Simulation summary

compound & symmetry & system & method & remark & cleavage energy [J m⁻²] \\
\hline
Ge2SeTe & Pmc21 & sheet, 3 layers & r²SCAN+rVV10 & doubtful: the cells may differ in a second way, such as a distortion that only some of them made, so their differences needn't come from the stated change & 0.6 \\
ZrHfS3Se & #8 & nanosheet, 1 layer & PBE+D3(BJ) & - & 0.4 \\
1T-tin disulfide & - & nanosheet, 3 layers & PBE+D3(BJ) & - & 0.3 \\
Sn2Ti2S7Se & #8 & nanosheet, 2 layers & PBE+D3(BJ) & - & 0.4 \\
boron nitride (BN) & #187 & nanosheet, 1 layer & rev-vdW-DF2 & - & 0.4 \\
Mo2S2SeTe & #8 & nanosheet, 2 layers & PBE+D3(BJ) & - & 0.7 \\
Bi4SSe5 & C2/m & sheet, 2 layers & DFT (LDA) & - & 0.3 \\
ZnSnSe2 & #160 & nanosheet, 1 layer & PBE+D3(BJ) & - & 0.4 \\
HfSSe & #11 & nanosheet, 2 layers & WC & doubtful: it includes the strain energy of another functional's geometry & 0.0 \\
SnTaSe4 & #10 & nanosheet, 1 layer & DFT (LDA) & - & 0.4 \\
beta-gallium(II) sulfide & #194 & nanosheet, 2 layers & SevenNet-l3i5+D3(BJ) (machine-learned potential) & - & 0.3 \\
HfZrSe6 & Pm & sheet, 2 layers & PBE+D3(BJ) & - & 0.5 \\